{"compound": "(001)-oriented polar orthorhombic Hf₀.₅Zr₀.₅O₂ (space group Pca2_1) between short-circuited (110)-oriented molybdenum electrodes", "system": "8 cation planes thick, ordered alloy, bcc Mo strained to fit the film, abrupt single-domain model, polarization counted from cubic fluorite, with Mg in place of all the outermost cations and 1 O removed for each outermost cation at its top interface, polarized away from the top interface, planes counted from the interface that the polarization points away from", "method": "r2SCAN+rVV10", "remark": "not checked against measurements; the film became distorted at an interface", "N(EF) in cation plane 7 [per eV per cation]": 0.0076, "N(EF) in cation plane 8 [per eV per cation]": 0.17}
{"compound": "shorted MIM structure with ZrN(001) plates and a (001)-oriented Pca2_1 Hf₀.₅Zr₀.₅O₂ insulator", "system": "8 cation planes thick, ordered alloy, rock-salt ZrN strained to fit the film, abrupt single-domain model, polarization counted from cubic fluorite, polarized from bottom to top, with one O moved from the film's outermost layer into the electrode at the top interface, one per 53 Å², neutral cell, planes counted from the interface that the polarization points away from", "method": "r2SCAN+rVV10", "remark": "not checked against measurements", "N(EF) in cation plane 7 [per eV per cation]": 0.023, "N(EF) in cation plane 8 [per eV per cation]": 0.15}